Simulation summary

Compound  Case  Theory  Remark  Result
α-cristobalite SiO2(101) surface with 4.9 NH2/nm²  band of the N-H stretch of weakly hydrogen-bonded NH2 bonded to Hf and Si (one mode per cell) at the reacting site after the step N-H* + HfCl4 → N-HfCl3* + HCl, 1.6 nm² cell  r²SCAN+rVV10  one of several forms of this termination; the product may have lower forms  mean bond distance of the stretching bonds 1.023 Å; longitudinal interatomic force constant (Cartesian IFC) of the bond 38.2 eV/Å²; H-bond length d(H···N) 2.52 Å
hydroxylated α-Al2O3(0001), with 15.3 bridging OH per nm²  band of the O-H stretch of hydrogen-bonded OH bonded to two Al (the 4th highest in wavenumber of 4 such; one mode per cell) at the reacting site after the step O-H* + (O)2HfCl2* → (O)3HfCl* + HCl (earlier: HfCl4 binds at O-H and loses Cl as HCl, then the grafted group loses Cl as HCl to another O-H), 1.4 nm² cell  rev-vdW-DF2  the product may have lower forms  mean bond distance of the stretching bonds 0.980 Å
fluorinated rutile TiO2(110), with 5.2 terminal F and 5.2 bridging F per nm²  band of the Ti-F stretch of F bonded to Ti (one mode per cell), 1.1 nm² cell  rev-vdW-DF2  one of several forms of this termination  mean bond distance of the stretching bonds 1.765 Å
amorphous InGaZnO4 with 6.9 OH per nm²  band of the O-H stretch of hydrogen-bonded OH bonded to Ga and In (one mode per cell) at the reacting site before the step O-H* + O-SiMe2(NMe2)* → (O)2SiMe2* + HNMe2 (earlier: SiMe2(NMe2)2 binds at O-H and loses NMe2 as HNMe2), 1.2 nm² cell  rev-vdW-DF2  one small patch, and a learned potential made the glass  mean bond distance of the stretching bonds 1.045 Å
bare (110)-oriented Cu  band of the antisymmetric Cu-N stretch of N bonded to two C and two Cu (mixed with the skeletal bend at N bonded to two C and two Cu; one mode per cell) at the reacting site after the step SiMe3(NMe2) → SiMe3* + NMe2*, 1.1 nm² cell  rev-vdW-DF2  the product may have lower forms  mean bond distance of the stretching bonds 1.982 Å
bare beta-Si3N4 (0001)  band of the N-C stretch of CH2 bonded to C and N (mixed with the rock of CH3 bonded to C; the 2nd highest in wavenumber of 4 such; one mode per cell) at the reacting site after the step Hf(NEtMe)4 → Hf(NEtMe)3* + NEtMe*, 1.5 nm² cell  GGA-PBEsol  the product may have lower forms  mean bond distance of the stretching bonds 1.499 Å
otherwise H-covered Si(110)  band of the Ge-P stretch of PH2 bonded to Ge (one mode per cell) at the reacting site after the step PH3(g) → PH2* + H* (at two bonded surface atoms (bare Ge and bare Ge)), 1.3 nm² cell  rev-vdW-DF2  the product may have lower forms  mean bond distance of the stretching bonds 2.367 Å
Si0.5Ge0.5(100), dimers OH-terminated on Si and H-terminated on Ge, alternating sides along the row  band of the Ge-H stretch of GeH bonded to Ge and two Si (one mode per cell) at the reacting site before the step O-H* + Hf(NMe2)4 → O-Hf(NMe2)3* + HNMe2, 1.2 nm² cell  GGA-PBEsol  one random arrangement of the alloy  mean bond distance of the stretching bonds 1.553 Å